{"compound": "amorphous InGaZnO4 of low density (5.53 g/cm³)", "system": "O atom (bonded to 2 In and 1 Ga at 1.85 to 2.35 Å), defect-free, quenched sample 5", "method": "LAK on r²SCAN geometries", "remark": "such values missed their lab check; a learned potential made the glass", "quadrupole coupling C_Q of ¹⁷O [MHz]": 5.60}